Simulation summary

Li₂SiS₃ in Cc, no. 9 was studied in SevenNet-0 (machine-learned potential), where its bulk modulus equals 28 GPa.

Experiment gives AlP (zincblende, F-43m) a band gap of 2.45 eV (298 K, indirect). NiAs-type AlP was studied in r²SCAN, where its calculated band gap equals 0.00 eV.

Within HSE06+D3(BJ), an isolated sheet of Ti₂PSe₂ (two layers, parallel, Se over Se) is found to have a density of states within about 0.2 eV of the Fermi level of 0.318 states/eV per atom.

VSe₂ in P-3m1, no. 164 was studied in MS1 (remark: not the ground state; doubtful), where its density of states within about 0.4 eV of the Fermi level equals 0.616 states/eV per atom.

Within r2SCAN+D3(BJ)-ATM, AuSF in C2/m, no. 12 is found to have a volume of 18.3 Å³/atom.

Within PET-OMat-S+D3(BJ) (machine-learned potential), CdHgTe2 in P3m1 (2 + 2 superlattice) is found to have a shear modulus (Hill average) of 12.63 GPa, a Young's modulus (Hill average) of 34.35 GPa, a Poisson's ratio (Hill average) of 0.360, a longitudinal speed of sound in a polycrystal of 2.924 km/s, a transverse speed of sound in a polycrystal of 1.368 km/s and an elastic Debye temperature of 140.2 K.

Within PBEsol+DMFT, FeAlAgCuS₄ in I-4, no. 82 (1 + 1 superlattice) (remark: not the ground state) is found to have a largest lasting moment of a d shell in the paramagnet of 3.237 μB and a largest instantaneous moment of a d shell of 3.341 μB.

Within r²SCAN, ScTi3P2 in I4mm is found to have a density of states within about 0.4 eV of the Fermi level of 0.741 states/eV per atom.